Y2PtZrO6 (C2/m) by r2SCANh => magnetic moment 0.00 μB/atom